Computed values

formula & case & functional & remark & work function Φ [eV] \\
\hline
Pt6Cu5Sb & slab model of the (001) surface, about 12 Å thick (on the ordered crystal's own axes), with Ni for the outermost Cu & hybrid DFT (HSE06) & doubtful & 4.88 \\